LDA predicts that Ca2Co2BC (Imma) (remark: doubtful: it includes the strain energy of another functional's geometry) has an alloy formation enthalpy from the P4/nmm parent compounds CaCoC and CaCoB of 3.352 meV atom⁻¹.